Formula; Space group; System; Functional; Computed minimum vertical band gap [eV]; observed
NaNO3; Pmmn; -; HSE06 hybrid DFT; 5.246; -
AgHg2BSe2S2; Pmn21; -; HSE06 hybrid DFT; 1.213; -
Bi3SbSe6; R3m; -; DFT-LDA; 0.150; -
cadmium zinc tin selenide CdZnSnSe4; I-4; -; DFT (PBEsol); 0.780; -
Al2BPAs2; P3m1; -; HSE12s; 1.092; -
zinc-blende CdSe; F-43m; +1.5% uniaxial strain along [111]; GLLB-SC; 1.325; unstrained CdSe (sphalerite, F-43m): band gap 1.7 eV (300 K, direct)
MgAg2SiSSe3; Cm; -; r2SCAN meta-GGA; 1.437; -
potassium magnesium fluoride K3Mg2F7; I4/mmm; -; r2SCAN meta-GGA; 7.875; -
strontium calcium sulfide SrCa2S3; P-3m1; -; HSE12; 4.519; -
KClF2; R-3m; -; DD-RSH-CAM; 9.268; -
rubidium cadmium gallium bromide RbCdGaBr6; P312; fixed RbCdInBr6 cell; HSE06 hybrid DFT; 3.588; -
LaYO2Te; I4mm; -; DFT (PBEsol); 2.237; -
Ir2SbAsSe2; P2_1; uniaxial [001] strain of -2.25%, laterally clamped; HSE06 hybrid DFT; 2.103; -
ordered BCl0.5Br2.5; Pm; under 2 GPa pressure; r2SCAN+D3(BJ); 4.112; -
CaOBr; C2/m; -; ωB97X; 10.16; -
HfSn2GeO8; Cmm2; -; HSEsol; 3.569; -